Calculated properties

r2SCAN+rVV10 predicts that a sheet of Ga3Te2Se (Cm) (2 layers) has a valence band maximum below the vacuum level of 5.28 eV.